Calculated properties

DFT-PBEsol gives Al substituting for Ge (site 2 of 2) in Y8Ge5S (space group I-4) (1 in 10) a density of states within about 0.4 eV of the Fermi energy of 0.652 states/eV per atom.